1. Tl2NpTa3O12 [R-3m]: r²SCAN mean atomic volume 16 Å³/atom
2. LaYAu2Ga2 [P-3m1]: r²SCAN mean atomic volume 22 Å³/atom
3. Rb2Na2CeS4 [C2/m]: r2SCAN+rVV10 mean atomic volume 27 Å³/atom
4. Pt2Cu5Ga [Pbam]: r²SCAN mean atomic volume 13 Å³/atom
5. HfZr2Ni2 [P4/mbm]: r²SCAN mean atomic volume 18 Å³/atom
6. RbKPdH2 [I4mm]: r²SCAN mean atomic volume 22 Å³/atom
7. XeF3 [P2_1/c]: r2SCAN+rVV10 mean atomic volume 18 Å³/atom
8. K4Sm3TbTe8 [R-3m]: r2SCAN+rVV10 mean atomic volume 36 Å³/atom
9. K7Ag3O8 [P1]: r²SCAN mean atomic volume 19 Å³/atom
10. Au2SnTe3 [Imm2]: r2SCAN+rVV10 mean atomic volume 32 Å³/atom
11. AuZr2O2 [I4/mmm]: r²SCAN mean atomic volume 15 Å³/atom
12. Y4InS2 [Cmcm]: r2SCAN+rVV10 mean atomic volume 25 Å³/atom